DFT results

Formula & Symmetry & Functional & Result \\
\hline
NaLi3CrSbO6 & C2 & r²SCAN+U & minimum antimony–oxygen bond distance d$_{min}$ 1.98 Å; minimum chromium–oxygen bond distance d$_{min}$ 1.99 Å; minimum lithium–oxygen bond distance d$_{min}$ 2.07 Å; minimum sodium–oxygen bond distance d$_{min}$ 2.22 Å \\
Rb$_{3}$AsF$_{7}$ & P4/mbm & DFT (r2SCAN) & minimum arsenic–fluorine bond distance d$_{min}$ 1.89 Å; minimum rubidium–fluorine bond distance d$_{min}$ 2.77 Å \\
PuMgBiO$_{6}$ & P-31c & DFT (r2SCAN) & minimum plutonium–oxygen bond distance d$_{min}$ 2.00 Å; minimum magnesium–oxygen bond distance d$_{min}$ 2.09 Å; minimum bismuth–oxygen bond distance d$_{min}$ 2.36 Å \\
Sn$_{2}$La$_{5}$C$_{2}$ & Pbam & DFT (r2SCAN) & distance between nearest carbon atoms 1.36 Å; minimum lanthanum–carbon bond distance d$_{min}$ 2.42 Å; minimum lanthanum–tin bond distance d$_{min}$ 3.25 Å \\